Simulation summary

## Zn2Al3 (C2/m, #12), (100) biaxial strain, ε = +2%
PBEsol+D3 results
density of states within about 0.2 eV of the Fermi level: 0.356 states/eV per atom

## Pt2LaZn (P4/mmm, #123)
PW91 results
density of states within about 0.2 eV of the Fermi level: 0.395 states/eV per atom
mean Fermi velocity: 6.317 10⁵ m/s
shear modulus (Hill average): 26.98 GPa
Young's modulus (Hill average): 74.92 GPa
elastic constant C11: 123.9 GPa
elastic constant C12: 91.05 GPa

## CsLaAl2Ge2 (Pmm2), +2.4% biaxial strain in the (001) plane
GGA-PBEsol results
density of states within about 0.2 eV of the Fermi level: 0.583 states/eV per atom

## Ag2CuIn (P3m1, #156)
GGA-PBEsol results
density of states within about 0.2 eV of the Fermi level: 0.288 states/eV per atom
mean Fermi velocity: 10.24 10⁵ m/s

## La2MnVO6 (P4/mmm, #123)
PBE+U results
density of states within about 0.2 eV of the Fermi level: 0.298 states/eV per atom
spin polarisation near the Fermi level: 100 %
largest spin moment on one atom: 4.024 μB

## RuFe (Cmmm, #65)
GGA-PBEsol results
density of states within about 0.2 eV of the Fermi level: 1.324 states/eV per atom
mean Fermi velocity: 3.660 10⁵ m/s
spin polarisation near the Fermi level: -2.40 %
largest spin moment on one atom: 2.499 μB

## EuSiSb2 (P3m1, #156)
GGA-PBEsol results
remark: doubtful
density of states within about 0.2 eV of the Fermi level: 0.872 states/eV per atom
spin polarisation near the Fermi level: 32.62 %

## AuBiSn2 (P-3m1, #164)
r²SCAN results
density of states within about 0.2 eV of the Fermi level: 0.433 states/eV per atom
mean Fermi velocity: 10.15 10⁵ m/s

## CdSnSeTe (R3m, #160)
GGA-PBE results
density of states within about 0.2 eV of the Fermi level: 0.146 states/eV per atom
mean Fermi velocity: 4.849 10⁵ m/s

## TiVSi2 (Pmmm)
GGA-PBEsol results
density of states within about 0.2 eV of the Fermi level: 0.712 states/eV per atom
mean Fermi velocity: 3.772 10⁵ m/s

## YMg3Si2 (P6/mmm, #191), pressure: 1 GPa
GGA-PBEsol results
density of states within about 0.2 eV of the Fermi level: 0.452 states/eV per atom

## ZrTa2NbN4 (Cmmm, #65), pressure: 4.5 GPa
rSCAN results
density of states within about 0.2 eV of the Fermi level: 0.365 states/eV per atom